Simulation summary

r²SCAN+U gives YCrTiO6 [Cc, monoclinic] a C46 of 33.1 GPa.